formula & case & method & remark & O 1s XPS peak position on a binding-energy scale zeroed at the adsorbate-free surface's vacuum level and calibrated with one measured line [eV] & O 1s binding energy shift relative to the substrate peak [eV] & initial-state contribution to the substrate-referenced oxygen 1s binding-energy shift [eV] & ΔBE_final(O 1s) vs. substrate peak [eV] \\
\hline
am-SiO$_2$ with a surface OH concentration of 4.1 per nm² & surface O atom (bonded to Si; accepting an H bond from N, accepting an H bond from O; 0.4 Å below the adsorbate-free surface's top heavy atom) beside reacted trimethyl(pyrrolidino)silane (turned into C7H18NSi (with H from the slab, with no bond to the surface)), coverage = 0.69/nm2 & r2SCAN ΔSCF on r2SCAN+rVV10 geometries & its lab check passed, but had no case like this; one small patch, and a learned potential made the glass; the surface is metastable, as it has a lower form; other products may be lower & 535.77 & -2.43 & -1.94 & -0.49 \\